Simulation summary

With DFT (PBE), we obtain for HfZr3Ni7Ge6 (R-3m) a D(E) averaged from about 0.4 eV below to about 0.4 eV above E$_F$ of 0.765 states/eV per atom and a ΔE$_{mix}$ vs. Im$\bar{3}$m Hf$_4$Ni$_7$Ge$_6$ and Im$\bar{3}$m Zr$_4$Ni$_7$Ge$_6$ of -0.827 meV/atom.

With rVV10, we obtain for MoNbSe$_4$ (Pmma) (remark: doubtful) a D(E) averaged from about 0.4 eV below to about 0.4 eV above E$_F$ of 0.520 states/eV per atom.

With DFT (PBEsol), we obtain for SnSiC$_2$ (Imm2) a D(E) averaged from about 0.4 eV below to about 0.4 eV above E$_F$ of 0.327 states/eV per atom.

Calculations on Se substituting for As in Cu$_4$SrAs$_2$ (R$\bar{3}$m) (site fraction 1/8) with r2SCAN meta-GGA yield a D(E) averaged from about 0.4 eV below to about 0.4 eV above E$_F$ of 0.200 states/eV per atom.

Calculations on Zn substituting for Cd in SnCdAs$_2$ (R$\bar{3}$m) (site fraction 1/7) with DFT (PBE) yield a D(E) averaged from about 0.4 eV below to about 0.4 eV above E$_F$ of 0.504 states/eV per atom.

Calculations on Ni$_3$Si (P4/mmm) (at a (001) biaxial strain of +2%) with DFT (PBEsol) yield a D(E) averaged from about 0.4 eV below to about 0.4 eV above E$_F$ of 0.526 states/eV per atom.

With DFT-LDA, we obtain for ZrHf (P$\bar{6}$m2) a D(E) averaged from about 0.4 eV below to about 0.4 eV above E$_F$ of 1.037 states/eV per atom.

Calculations on Nb substituting for Ta in TiWTaC3 (I4mm) (1 in 5) with DFT (PBE) yield a D(E) averaged from about 0.4 eV below to about 0.4 eV above E$_F$ of 0.334 states/eV per atom.

Calculations on Ba5Al5Pb (P-6m2) with DFT (PBE) yield a D(E) averaged from about 0.4 eV below to about 0.4 eV above E$_F$ of 0.476 states/eV per atom.

Calculations on AlTi$_2$N MAX phase with r2SCAN meta-GGA yield a D(E) averaged from about 0.4 eV below to about 0.4 eV above E$_F$ of 0.424 states/eV per atom.

With DFT (PBEsol), we obtain for Te substituting for As in SrAg4AsSb (R3m) (1 in 4) a D(E) averaged from about 0.4 eV below to about 0.4 eV above E$_F$ of 0.185 states/eV per atom.

Calculations on Sn$_3$TiS$_4$Te$_2$Se$_2$ (Cm) with DFT (PBEsol) yield a D(E) averaged from about 0.4 eV below to about 0.4 eV above E$_F$ of 0.303 states/eV per atom and a ΔE$_{mix}$ vs. R3m TiSn$_3$S$_4$Te$_4$ and R3m TiSn$_3$S$_4$Se$_4$ of -11.23 meV/atom.

With DFT (PBEsol), we obtain for Sn$_3$Si$_5$ (P3m1) a D(E) averaged from about 0.4 eV below to about 0.4 eV above E$_F$ of 0.211 states/eV per atom.

With DFT (PBE), we obtain for Cl substituting for C in InNbTiC (P$\bar{6}$m2) (site fraction 1/8) a D(E) averaged from about 0.4 eV below to about 0.4 eV above E$_F$ of 0.503 states/eV per atom.

Calculations on Mo$_2$C (Pbcn) with DFT (PBE) yield a D(E) averaged from about 0.4 eV below to about 0.4 eV above E$_F$ of 0.577 states/eV per atom.

With DFT (PBEsol), we obtain for Nb substituting for Ta in a sheet of TaSe$_2$ (site fraction 1/12) a D(E) averaged from about 0.4 eV below to about 0.4 eV above E$_F$ of 0.457 states/eV per atom.

Calculations on As substituting for N (next to 3 W and 2 Zr) in WZrN$_2$ (P$\bar{6}$m2) (site fraction 1/16) with RPBE yield a D(E) averaged from about 0.4 eV below to about 0.4 eV above E$_F$ of 0.435 states/eV per atom.

Calculations on Ag3Cd (P63/mmc) with r²SCAN+D3(BJ) (remark: doubtful) yield a D(E) averaged from about 0.4 eV below to about 0.4 eV above E$_F$ of 0.340 states/eV per atom.

With DFT-LDA, we obtain for P substituting for S in a sheet of Nb2CS2 (7.14% P) a D(E) averaged from about 0.4 eV below to about 0.4 eV above E$_F$ of 0.294 states/eV per atom.

Calculations on PtGa (P213) with r2SCAN meta-GGA (remark: doubtful) yield a D(E) averaged from about 0.4 eV below to about 0.4 eV above E$_F$ of 0.204 states/eV per atom.

Calculations on Ta substituting for Mo (site 1 of 2) in MoWN$_2$ (P3m1) (25% Ta-doped) with DFT (PBE) yield a D(E) averaged from about 0.4 eV below to about 0.4 eV above E$_F$ of 0.334 states/eV per atom.

With DFT (PBE), we obtain for Co$_5$FeMn$_2$ (C2/m) a D(E) averaged from about 0.4 eV below to about 0.4 eV above E$_F$ of 1.196 states/eV per atom, a spin polarization ratio near the Fermi energy of -19.59 % and a highest spin moment of any atom of 2.588 Bohr magnetons.

With PBE+D3(BJ), we obtain for Si$_5$C$_3$Ge$_2$ (Cm) a D(E) averaged from about 0.4 eV below to about 0.4 eV above E$_F$ of 0.212 states/eV per atom.

Calculations on hcp Ni with DFT (PBE) yield a D(E) averaged from about 0.4 eV below to about 0.4 eV above E$_F$ of 1.654 states/eV per atom, a spin polarization ratio near the Fermi energy of -69.32 % and a highest spin moment of any atom of 0.650 Bohr magnetons. When Ni (fcc, Fm-3m) is measured, the ordered moment is 0.6 μB (for Ni, 0 K, neutron diffraction).

Calculations on a neutral As vacancy (site 1 of 2) in Pd$_4$SrBaAs$_4$ (C2/m) (periodic cell with 30 atoms) with DFT (PBE) yield a D(E) averaged from about 0.4 eV below to about 0.4 eV above E$_F$ of 0.468 states/eV per atom.

Calculations on Pt$_4$GeSi$_3$ (Pm) with revPBE yield a D(E) averaged from about 0.4 eV below to about 0.4 eV above E$_F$ of 0.260 states/eV per atom.

Calculations on LiNiOS (P3m1) with DFT (PBE) yield a D(E) averaged from about 0.4 eV below to about 0.4 eV above E$_F$ of 0.512 states/eV per atom.

With DFT (PBEsol), we obtain for C substituting for N (next to 1 Al) in InAl2N2P (P3m1) (1 in 8) a D(E) averaged from about 0.4 eV below to about 0.4 eV above E$_F$ of 0.092 states/eV per atom.

Calculations on hessite (Ag$_2$Te) with revPBE (remark: doubtful) yield a D(E) averaged from about 0.4 eV below to about 0.4 eV above E$_F$ of 0.061 states/eV per atom.

With r²SCAN+D3(BJ), we obtain for P substituting for Se (site 5 of 8) in Ti$_2$ZrHfSe$_8$ (P3m1) (4.17% P-doped) a D(E) averaged from about 0.4 eV below to about 0.4 eV above E$_F$ of 0.191 states/eV per atom.

With DFT (PBEsol), we obtain for neutral O in an interstitial position in tetrataenite (FeNi) (periodic cell with 32 atoms) a D(E) averaged from about 0.4 eV below to about 0.4 eV above E$_F$ of 0.853 states/eV per atom, a spin polarization ratio near the Fermi energy of -25.14 %, a total spin moment per cell of 50.31 Bohr magnetons and a highest spin moment of any atom of 2.573 Bohr magnetons.

Calculations on Sc substituting for Hf in HfCaAs$_2$ (R$\bar{3}$m) (-0.5% (0001) biaxial strain ({111} of the parent cubic lattice), 1 out of 7 replaced) with DFT (PBEsol) yield a D(E) averaged from about 0.4 eV below to about 0.4 eV above E$_F$ of 0.186 states/eV per atom.